1. Al₅As₃Se₃ (#25): r2SCAN shifted to the HSE06 gap calculated E_onset − Eg 1.05 eV, E_onset (direct absorption, α = 10/μm) 3.89 eV, direct absorption coefficient at 589 nm 0.0086 per μm, ideal solar cell efficiency for a 0.5 μm thick absorber with direct absorption only 3.9 %
2. NiNbO₄ (#109): r2SCAN+U shifted to the HSE06 gap calculated E_onset − Eg 0.01 eV, E_onset (direct absorption, α = 10/μm) 2.20 eV, direct absorption coefficient at 589 nm 0.00 per μm, ideal solar cell efficiency for a 0.5 μm thick absorber with direct absorption only 19.5 %
3. CsPuTe₂ (#166): r2SCAN+rVV10 shifted to the HSE06 gap calculated E_onset − Eg 0.76 eV, E_onset (direct absorption, α = 10/μm) 2.42 eV, direct absorption coefficient at 589 nm 1.0 per μm, ideal solar cell efficiency for a 0.5 μm thick absorber with direct absorption only 12.0 %
4. Cs₂Tl₃AgF₁₂ (#166): r2SCAN shifted to the HSE06 gap calculated E_onset − Eg 0.45 eV, E_onset (direct absorption, α = 10/μm) 5.81 eV, direct absorption coefficient at 589 nm 0.00 per μm, ideal solar cell efficiency for a 0.5 μm thick absorber with direct absorption only 5.6 %
5. Mg₂C₃ (#58): r2SCAN shifted to the HSE06 gap calculated E_onset − Eg 1.14 eV, E_onset (direct absorption, α = 10/μm) 3.86 eV, direct absorption coefficient at 589 nm 0.00 per μm, ideal solar cell efficiency for a 0.5 μm thick absorber with direct absorption only 0.6 %
6. Sr₃Ca₂Bi₄ (#14): r2SCAN+rVV10 shifted to the HSE06 gap calculated E_onset − Eg 0.25 eV, E_onset (direct absorption, α = 10/μm) 1.92 eV, direct absorption coefficient at 589 nm 15 per μm, ideal solar cell efficiency for a 0.5 μm thick absorber with direct absorption only 5.7 %
7. BaAgScSe₂S (#63): r2SCAN shifted to the HSE06 gap calculated E_onset − Eg 0.36 eV, E_onset (direct absorption, α = 10/μm) 3.08 eV, direct absorption coefficient at 589 nm 0.00 per μm, ideal solar cell efficiency for a 0.5 μm thick absorber with direct absorption only 13.8 %
8. Ra₂FeWO₆ (#139): r2SCAN+U shifted to the HSE06 gap calculated E_onset − Eg 0.62 eV, E_onset (direct absorption, α = 10/μm) 3.46 eV, direct absorption coefficient at 589 nm 0.00 per μm, ideal solar cell efficiency for a 0.5 μm thick absorber with direct absorption only 3.8 %